formula, case, method, remark, mean bond length of NH2 bound to 1 cation (at the face with the higher vacuum level) [Å], mean Bader charge of NH2 bound to 1 cation (at the face with the higher vacuum level) [e], mean bond length of NH3 bound to 1 cation (at the face with the higher vacuum level) [Å], mean Bader charge of NH3 bound to 1 cation (at the face with the higher vacuum level) [e], mean bond length of O bound to 1 cation (at the face with the higher vacuum level) [Å], mean Bader charge of O bound to 1 cation (at the face with the higher vacuum level) [e]
6-cation-layer unsupported (001) slab of anatase TiO2 (space group I41/amd), "2 by 2 cell, each surface having taken up 3 NH3 for every 57 Å²", r2SCAN+rVV10, not checked against measurements; sensitive to the arrangement of H, 1.97, -0.55, 2.22, 0.08, 1.70, -1.10